Calculated properties

Within LDA, ReB2-type RuB2 [P63/mmc, hexagonal] (-1% uniaxial strain along [0001]) is found to have a density of states within about 0.2 eV of the Fermi energy of 0.342 states/eV per atom, a strain energy of 2.247 meV/atom and an axial stress under uniaxial loading (tensile positive) of -8.182 GPa.
Within HSE, Th2NPO [P3m1] is found to have a theoretical minimum direct energy gap of 2.183 eV.
Within r²SCAN, Heusler HfPd2In is found to have a lowest ω_opt(Γ) (< 0 if imaginary) of 89.09 1/cm.
Within HSE, L12 TaRh3 [Pm-3m, cubic] (-3.6% uniaxial strain along [110]) is found to have a theoretical band gap of 0.00 eV.
BaCd2C3N6 [C2/m] was studied in GGA-PBEsol, where its bulk modulus B0 equals 78 GPa.
Within r²SCAN, Tl2ZrBr6 [C2/m] is found to have a V/N of 33.4 Å^3/atom.
BaPdS2O6 [C2/c, monoclinic] was studied in GGA-PBEsol, where its lowest ω_opt(Γ) (< 0 if imaginary) equals 26.94 1/cm, its mean clamped-ion dielectric constant equals 3.651 and its directionally averaged long-wavelength refractive index equals 1.911.
FeGe2 [I4/mcm, tetragonal] (+2.4% biaxial strain in the (110) plane, other dimensions held) was studied in HSEsol, where its net spin moment equals 0.72 μB per atom.
BaMnWO6 [P312, trigonal] (-2% uniaxial strain along [11-20]) was studied in GGA-PBEsol, where its net spin moment equals 0.33 μB per atom.
HfZr4Ag [P4/mmm] was studied in PET-MAD-S 1.6 (machine-learned potential), where its bulk modulus B0 equals 82 GPa.
Within GGA-PBEsol, BeCdZn2Te4 [R3m, rhombohedral] (remark: doubtful) is found to have a low-frequency dielectric constant of 11.0.
MoReS3Te [P3m1, trigonal] was studied in HSE06+D3(BJ), where its lowest ω_opt(Γ) (< 0 if imaginary) equals 34.09 1/cm.
CuAlI4 [I-4] was studied in PET-OMat-S+D3(BJ) (machine-learned potential), where its V/N equals 34.6 Å^3/atom.
LaCo2PtAl2 [Cccm, orthorhombic] was studied in OFR2, where its density of states within about 0.4 eV of the Fermi energy equals 0.819 states/eV per atom.
Li3Lu2ScS6 [P-31m, trigonal] was studied in GGA-PBEsol, where its hole conductivity effective mass (directional harmonic mean) equals 0.470 mₑ, its GH equals 34.86 GPa, its polycrystalline Young's modulus (Hill) equals 85.66 GPa, its stiffness matrix element C11 equals 130.6 GPa and its stiffness matrix element C12 equals 36.46 GPa.
Within HSE06+D3, Se5S3 [P1, triclinic] is found to have a maximum zone-centre vibrational frequency of the computational cell of 420.3 1/cm and a mixing enthalpy (reference states: S and Se, both in space group C2221) of 30.70 meV/atom.